DFT results

HSE06 + SOC run on In0.4375Al0.5625P/GaAs0.9375P0.0625 on GaAs(001) finished: conduction band step from the first layer to the second layer = -0.117 eV
HSE06 + SOC run on In₀.₁₈₇₅Al₀.₈₁₂₅As₀.₅P₀.₅–GaAs heterointerface, coherently strained to (001)-oriented GaAs finished: conduction band step from the first layer to the second layer = -0.086 eV
HSE06 + SOC run on In₀.₀₆₂₅Ga₀.₉₃₇₅P₀.₅₆₂₅Sb₀.₄₃₇₅–In₀.₅Al₀.₃₁₂₅Ga₀.₁₈₇₅P heterointerface, coherently strained to (001)-oriented GaAs (remark: the electron barrier from the first layer into the second and hole barrier from the first layer into the second missed their lab checks) finished: conduction band step from the first layer to the second layer = -0.017 eV
HSE06 + SOC run on In₀.₀₆₂₅Ga₀.₉₃₇₅P₀.₇₅Sb₀.₂₅–GaAs heterointerface, coherently strained to (001)-oriented GaAs (remark: the electron barrier from the first layer into the second and hole barrier from the first layer into the second missed their lab checks) finished: conduction band step from the first layer to the second layer = -0.361 eV
HSE06 + SOC run on Ge–Si₀.₄₃₇₅Ge₀.₄₆₈₇₅Sn₀.₀₉₃₇₅ heterointerface, coherently strained to (001)-oriented Ge (remark: the electron barrier from the first layer into the second missed its lab check) finished: conduction band step from the first layer to the second layer = -0.084 eV
HSE06 + SOC run on GaAs–Al₀.₅In₀.₅P heterointerface, coherently strained to (110)-oriented GaAs finished: conduction band step from the first layer to the second layer = 0.185 eV [observed: the interface of GaAs with In0.5Al0.5P: conduction band offset = 0.31 eV (In0.5Al0.5P's edge is the higher)]
HSE06 + SOC run on In₀.₄₃₇₅Al₀.₅₆₂₅As₀.₀₆₂₅P₀.₉₃₇₅–GaAs heterointerface, coherently strained to (001)-oriented GaAs finished: conduction band step from the first layer to the second layer = -0.178 eV
HSE06 + SOC run on InAs–In₀.₂₅Al₀.₄₃₇₅Ga₀.₃₁₂₅As₀.₃₁₂₅Sb₀.₆₈₇₅ heterointerface, coherently strained to (001)-oriented InAs finished: conduction band step from the first layer to the second layer = 0.997 eV, computed band gap of the second layer = 0.996 eV
HSE06 + SOC run on In₀.₅Al₀.₄₃₇₅Ga₀.₀₆₂₅P–ZnSe heterointerface, coherently strained to (110)-oriented Ge (remark: this method failed a lab check: barrier for electrons) finished: conduction band step from the first layer to the second layer = -0.151 eV
HSE06 + SOC run on Al₀.₅In₀.₅P–GaAs heterointerface, coherently strained to (001)-oriented In₀.₀₆₂₅Ga₀.₉₃₇₅As finished: conduction band step from the first layer to the second layer = -0.256 eV [observed: the interface of GaAs with In0.5Al0.5P: conduction band offset = 0.31 eV (In0.5Al0.5P's edge is the higher)]
HSE06 + SOC run on AlSb₀.₃₁₂₅As₀.₆₈₇₅–GaSb₀.₆₈₇₅P₀.₃₁₂₅ heterointerface, coherently strained to (001)-oriented AlAs₀.₅₆₂₅Sb₀.₄₃₇₅ finished: conduction band step from the first layer to the second layer = -0.005 eV, computed band gap of the second layer = 0.928 eV
HSE06 + SOC run on GaSb–In₀.₃₇₅Al₀.₂₅Ga₀.₃₇₅As₀.₂₅Sb₀.₇₅ heterointerface, coherently strained to (001)-oriented InAs₀.₈₇₅P₀.₁₂₅ finished: conduction band step from the first layer to the second layer = -0.097 eV, computed band gap of the second layer = 0.696 eV
HSE06 + SOC run on In₀.₁₈₇₅Al₀.₆₈₇₅Ga₀.₁₂₅As₀.₃₁₂₅P₀.₆₈₇₅–AlAs heterointerface, coherently strained to (001)-oriented GaAs finished: conduction band step from the first layer to the second layer = 0.022 eV
HSE06 + SOC run on Al0.375Ga0.625P0.4375Sb0.5625/In0.8125Al0.0625Ga0.125As0.375P0.625 on InP(001) (remark: the electron barrier from the first layer into the second and hole barrier from the first layer into the second missed their lab checks) finished: conduction band step from the first layer to the second layer = -0.705 eV
HSE06 + SOC run on In₀.₅Al₀.₅As₀.₈₇₅P₀.₁₂₅–AlSb₀.₅₆₂₅P₀.₄₃₇₅ heterointerface, coherently strained to (001)-oriented InP (remark: the electron barrier from the first layer into the second and hole barrier from the first layer into the second missed their lab checks) finished: conduction band step from the first layer to the second layer = 0.210 eV
HSE06 + SOC run on GaAs–GaSb₀.₃₇₅P₀.₆₂₅ heterointerface, coherently strained to (110)-oriented GaAs finished: conduction band step from the first layer to the second layer = 0.317 eV, computed band gap of the second layer = 1.362 eV
HSE06 + SOC run on AlP0.0625As0.9375–Al0.5625In0.4375P heterointerface, coherently strained to (001)-oriented AlP0.0625As0.9375 finished: conduction band step from the first layer to the second layer = 0.045 eV, computed band gap of the second layer = 2.254 eV
HSE06 + SOC run on Zn₀.₈₁₂₅Cd₀.₁₈₇₅S₀.₆₂₅Se₀.₃₇₅–In₀.₄₃₇₅Al₀.₅₆₂₅As₀.₃₇₅P₀.₆₂₅ heterointerface, coherently strained to (110)-oriented Ge (remark: this method failed a lab check: barrier for electrons) finished: conduction band step from the first layer to the second layer = 0.288 eV
HSE06 + SOC run on In₀.₁₈₇₅Al₀.₅₆₂₅Ga₀.₂₅P–AlP₀.₄₃₇₅As₀.₅₆₂₅ heterointerface, coherently strained to (001)-oriented AlAs₀.₄₃₇₅P₀.₅₆₂₅ finished: conduction band step from the first layer to the second layer = -0.141 eV
HSE06 + SOC run on Al₀.₇₅In₀.₂₅N–Ga₀.₆₈₇₅Al₀.₃₁₂₅N heterointerface, coherently strained to (0001)-oriented In₀.₀₆₂₅Ga₀.₉₃₇₅N (remark: the electron barrier from the first layer into the second missed its lab check) finished: conduction band step from the first layer to the second layer = 0.259 eV
HSE06 + SOC run on In0.4375Al0.5625P/Al0.9375Ga0.0625As on AlAs0.5625P0.4375(110) finished: conduction band step from the first layer to the second layer = -0.011 eV
HSE06 + SOC run on GaAs–Al₀.₃₇₅Ga₀.₆₂₅P₀.₈₁₂₅Sb₀.₁₈₇₅ heterointerface, coherently strained to (110)-oriented GaAs (remark: the electron barrier from the first layer into the second and hole barrier from the first layer into the second missed their lab checks) finished: conduction band step from the first layer to the second layer = 0.178 eV
HSE06 + SOC run on Si₀.₇₅Ge₀.₁₅₆₂₅Sn₀.₀₉₃₇₅–Ge heterointerface, coherently strained to (001)-oriented Si₀.₃₄₃₇₅Ge₀.₆₅₆₂₅ (remark: the electron barrier from the first layer into the second missed its lab check) finished: conduction band step from the first layer to the second layer = 0.315 eV
HSE06 + SOC run on GaP0.6875Sb0.3125/AlAs on GaAs(001) (remark: the electron barrier from the first layer into the second and hole barrier from the first layer into the second missed their lab checks) finished: conduction band step from the first layer to the second layer = -0.279 eV